First-principles data

TASK gives ZrPtSe2Te2 (space group P3m1) (-0.75% uniaxial strain along [11-20]) a D(E) averaged from about 0.2 eV below to about 0.2 eV above E_F of 0.108 states/eV per atom.

PBEsol+D3 predicts that orthorhombic AlSn3Cu2 (space group Fmm2, No. 42) (-3.6% uniaxial strain along [010], other dimensions held) has a D(E) averaged from about 0.2 eV below to about 0.2 eV above E_F of 0.351 states/eV per atom.

LDA (VWN) predicts that monoclinic PdGeSe4 (space group P2/m, No. 10) has a D(E) averaged from about 0.2 eV below to about 0.2 eV above E_F of 0.234 states/eV per atom.

AM05 gives rhombohedral In3GaP2Sb2 (space group R3m, No. 160) a D(E) averaged from about 0.2 eV below to about 0.2 eV above E_F of 0.036 states/eV per atom.

GGA-PBEsol predicts that orthorhombic Ga2B3As3Sb2 (space group Imm2, No. 44) (at 16 GPa) has a D(E) averaged from about 0.2 eV below to about 0.2 eV above E_F of 0.192 states/eV per atom.

r2SCAN meta-GGA predicts that Sr2Ga3Ge (space group Pmm2) has a D(E) averaged from about 0.2 eV below to about 0.2 eV above E_F of 0.271 states/eV per atom, a free-carrier plasma energy averaged over all directions of 3.100 eV and a bulk resistivity × MFP, directional mean of 30.94 10⁻¹⁶ Ω m².

SCAN+rVV10 gives orthorhombic FeN2 (space group Pnnm, No. 58) (remark: doubtful: it relaxed to a cell whose proportions differ from the given one's by over 8%) a D(E) averaged from about 0.2 eV below to about 0.2 eV above E_F of 0.409 states/eV per atom, a near-E_F spin polarization of -63.75 % and a highest spin magnetic moment among all atomic sites of 1.808 Bohr magnetons.

DFT-LDA predicts that tetragonal Al4NSb3 (space group I-42m, No. 121) (+3% uniaxial strain along [110]) has a D(E) averaged from about 0.2 eV below to about 0.2 eV above E_F of 0.090 states/eV per atom.

TM gives hexagonal RuPd5 (space group P-62m, No. 189) a D(E) averaged from about 0.2 eV below to about 0.2 eV above E_F of 1.932 states/eV per atom.

SCAN predicts that cubic HfPdCu4 (space group F-43m, No. 216) has a D(E) averaged from about 0.2 eV below to about 0.2 eV above E_F of 0.456 states/eV per atom.

r²SCAN+D3(BJ) predicts that tetragonal Hf3Se2 (space group I4/mmm, No. 139) (on the lattice of Hf3Te2) has a D(E) averaged from about 0.2 eV below to about 0.2 eV above E_F of 0.300 states/eV per atom.

vdW-DF-cx gives tetragonal Ta2Au2In (space group I4/mmm, No. 139) (on the lattice of Ta2Rh2In) a D(E) averaged from about 0.2 eV below to about 0.2 eV above E_F of 0.975 states/eV per atom.

AM05 gives cubic SrCu5 (space group F-43m, No. 216) (on the lattice of SrAu5) a D(E) averaged from about 0.2 eV below to about 0.2 eV above E_F of 0.491 states/eV per atom.

optB88-vdW gives fluorite-type CoSi2 (space group Fm-3m, No. 225) a D(E) averaged from about 0.2 eV below to about 0.2 eV above E_F of 0.356 states/eV per atom and an average v_F of 7.331 10⁵ m/s.

DFT-LDA gives tetragonal MgAlIn2 (space group I-4m2, No. 119) (+1.5% biaxial strain in the (001) plane) a D(E) averaged from about 0.2 eV below to about 0.2 eV above E_F of 0.392 states/eV per atom, an average v_F of 12.27 10⁵ m/s and a mean in-plane normal stress in the tension-positive convention of 0.969 GPa.

DFT-LDA gives orthorhombic NbPd2 (space group Immm, No. 71) (at 2 GPa) a D(E) averaged from about 0.2 eV below to about 0.2 eV above E_F of 0.584 states/eV per atom and an average v_F of 5.820 10⁵ m/s.